Ti2TaRu3 [Cmmm], (010) surface, 13.0 Å film; WC; average DOS within approximately ±0.2 eV of the Fermi level 0.632 states/eV per atom
rhombohedral Ni1 Si1 Ta1 [#166]; DFT-PBEsol; average DOS within approximately ±0.2 eV of the Fermi level 0.548 states/eV per atom
ZrNiAuAl, (10-10) film, about 11 Å thick; hybrid DFT (HSE06); average DOS within approximately ±0.2 eV of the Fermi level 0.436 states/eV per atom
Al1 Ta3, (010)-oriented film, ~10 Å thick, indexed on the ordered crystal's axes; DFT-PBEsol; average DOS within approximately ±0.2 eV of the Fermi level 0.916 states/eV per atom
ThAu2In, (110) film, about 12 Å thick; HSEsol; average DOS within approximately ±0.2 eV of the Fermi level 0.434 states/eV per atom
WCo [R-3m], (11-20) surface, 6.7 Å film; hybrid DFT (HSE06); average DOS within approximately ±0.2 eV of the Fermi level 0.547 states/eV per atom; spin polarisation near the Fermi level 4.31 %; largest on-site spin moment 2.119 μ_B
BaAu2GaAl [P4/nmm], (100) surface, 4.6 Å film; DFT (r2SCAN); average DOS within approximately ±0.2 eV of the Fermi level 0.607 states/eV per atom
(101) tetragonal Fe1 Ir2 Ti3 surface [#123], 5.6 Å thick film; hybrid DFT (HSE06) (remark: doubtful); average DOS within approximately ±0.2 eV of the Fermi level 0.369 states/eV per atom
ZrPd2In [P4/mmm]; LDA (VWN); average DOS within approximately ±0.2 eV of the Fermi level 0.619 states/eV per atom; mean magnitude of the group velocity on the Fermi surface 3.673 10⁵ m/s
Ni3 Sr2, (100)-oriented film, thickness t ≈ 8 Å; DFT (r2SCAN) (remark: doubtful: the cells may be in different spin or electronic states, so their differences needn't come from the stated change); average DOS within approximately ±0.2 eV of the Fermi level 1.117 states/eV per atom
(110) tetragonal Co3 Fe5 Ni1 Pt1 surface [#99], 3.8 Å thick film; HSEsol; average DOS within approximately ±0.2 eV of the Fermi level 0.236 states/eV per atom; spin polarisation near the Fermi level -10.13 %; largest on-site spin moment 3.496 μ_B
(10-10) hexagonal Sn1 Ti1 Zr1 surface [#189], 6.4 Å thick film; hybrid DFT (HSE06); average DOS within approximately ±0.2 eV of the Fermi level 1.079 states/eV per atom
Cr1 Rh4, (110)-oriented film, thickness ≈ 13 Å, indexed as {210} in the underlying cubic cell; DFT (r2SCAN) (remark: doubtful); average DOS within approximately ±0.2 eV of the Fermi level 1.137 states/eV per atom; spin polarisation near the Fermi level 25.72 %; largest on-site spin moment 2.963 μ_B
(11-20) trigonal Ir1 Pd1 Ru1 surface [#156], 8.1 Å thick film; r²SCAN+SOC; average DOS within approximately ±0.2 eV of the Fermi level 1.213 states/eV per atom
(10-10) rhombohedral As1 La2 Te1 surface [#166], 11.4 Å thick film; r²SCAN+SOC; average DOS within approximately ±0.2 eV of the Fermi level 0.514 states/eV per atom
(010) orthorhombic Al5 Ba1 Zn2 surface [#71], 11.0 Å thick film; vdW-DF2 (remark: doubtful); average DOS within approximately ±0.2 eV of the Fermi level 0.421 states/eV per atom
(001) monoclinic Ga2 Sr5 surface [#15], 8.1 Å thick film; DFT (r2SCAN); average DOS within approximately ±0.2 eV of the Fermi level 1.086 states/eV per atom
(101) tetragonal Ir1 Rh2 Ta3 surface [#123], 11.0 Å thick film; HISS; average DOS within approximately ±0.2 eV of the Fermi level 0.480 states/eV per atom
(110) tetragonal Ga1 In1 Sc1 Zr1 surface [#99], 8.7 Å thick film; WC; average DOS within approximately ±0.2 eV of the Fermi level 0.978 states/eV per atom
tetragonal B1 Mg2 Pd2 Pt4 [#139]; hybrid DFT (HSE06); average DOS within approximately ±0.2 eV of the Fermi level 0.248 states/eV per atom
(100) tetragonal Ba2 Bi2 Sn1 surface [#127], 8.4 Å thick film; DFT-PBEsol (remark: doubtful); average DOS within approximately ±0.2 eV of the Fermi level 0.545 states/eV per atom
(001) monoclinic As1 Ni1 Ti2 surface [#11], 13.1 Å thick film; DFT (LDA); average DOS within approximately ±0.2 eV of the Fermi level 1.100 states/eV per atom
monoclinic N2 V1 Zr2 [#12]; DFT-PBEsol; average DOS within approximately ±0.2 eV of the Fermi level 0.406 states/eV per atom; Voigt–Reuss–Hill shear modulus 131.5 GPa; E_Hill 328.0 GPa; polycrystalline Poisson's ratio ν (Hill average) 0.247; aggregate compressional wave velocity V_P 7.555 km s⁻¹; v_t (polycrystal) 4.377 km s⁻¹
MgYTl [P-62m], (10-10) surface, 19.4 Å film; DFT-PBEsol; average DOS within approximately ±0.2 eV of the Fermi level 0.486 states/eV per atom
V3Cr2 [I4/mmm], (001) surface, 7.3 Å film; hybrid DFT (HSE06); average DOS within approximately ±0.2 eV of the Fermi level 0.721 states/eV per atom
monoclinic Co1 Ni5 Rh4 [#12]; DFT (LDA); average DOS within approximately ±0.2 eV of the Fermi level 1.755 states/eV per atom; spin polarisation near the Fermi level -13.76 %; largest on-site spin moment 1.553 μ_B
TiPd2Zn3 [P4mm]; BEEF-vdW; average DOS within approximately ±0.2 eV of the Fermi level 0.537 states/eV per atom; spin polarisation near the Fermi level -7.80 %; largest on-site spin moment 0.412 μ_B
Al2 Co1 Ir1, (110)-oriented film, thickness ≈ 10 Å, Cu substituted for the outermost Al; DFT-PBEsol; average DOS within approximately ±0.2 eV of the Fermi level 0.634 states/eV per atom; spin polarisation near the Fermi level -17.37 %; largest on-site spin moment 0.776 μ_B
(10-10) rhombohedral Co2 Ga4 Ir1 Ni1 surface [#166], 3.6 Å thick film; DFT-PBEsol; average DOS within approximately ±0.2 eV of the Fermi level 0.855 states/eV per atom; spin polarisation near the Fermi level -50.84 %; largest on-site spin moment 1.262 μ_B
(11-20) rhombohedral Co1 Ni2 Ru1 surface [#166], 6.3 Å thick film; hybrid DFT (HSE06); average DOS within approximately ±0.2 eV of the Fermi level 0.242 states/eV per atom; spin polarisation near the Fermi level -8.08 %; largest on-site spin moment 2.234 μ_B
(110) tetragonal Al4 Ga4 Mg5 surface [#87], 7.7 Å thick film; DFT (LDA) (remark: doubtful); average DOS within approximately ±0.2 eV of the Fermi level 0.362 states/eV per atom
Ta8Sn [I4/mmm], (100) surface, 19.6 Å film; hybrid DFT (HSE06); average DOS within approximately ±0.2 eV of the Fermi level 0.730 states/eV per atom